Calculated properties

| Formula | Symmetry | System | Method | Remark | Cleaving energy [J m-2] |
|---|---|---|---|---|---|
| HfSTe | Pm | sheet, 2 layers | r²SCAN+D3(BJ) | - | 0.31 |
| SnGeBi4Se8 | Cm | sheet, 1 layer | LDA | - | 0.33 |
| CuCN₂ | Cmcm | 2D form, 2-layer slab | r²SCAN+D3(BJ) | doubtful | 0.58 |
| NbMo₂Se₆ | Cm | 2D form, 1-layer slab | rVV10 | - | 0.51 |
| ScClI₂ | C2/m | 2D form, 1-layer slab | HSE06+D3 | - | 0.11 |
| GaSF | Pnnm | 2D form, 2-layer slab | rVV10 | - | 0.45 |
| CdI2-type VBr₂ | P3̄m1 | 2D form, 2-layer slab | r²SCAN+D3(BJ) | not the ground state | 0.25 |
| BaV₂F₁₂ | P1 | 2D form, 1-layer slab | PET-MAD-S 1.6+D3(BJ) (machine-learned potential) | - | 0.16 |
| ZrSnS3Se | Pmn21 | sheet, 3 layers | r²SCAN+D3(BJ) | - | 0.31 |
| AsSeCl | C2/m | sheet, 2 layers | rVV10 | - | 0.35 |
| Mo₂SSe₂Te | Cm | 2D form, 4-layer slab | HSE06+D3 | - | 0.33 |
| SbSeCl | R-3m | sheet, 1 layer | rVV10 | - | 0.31 |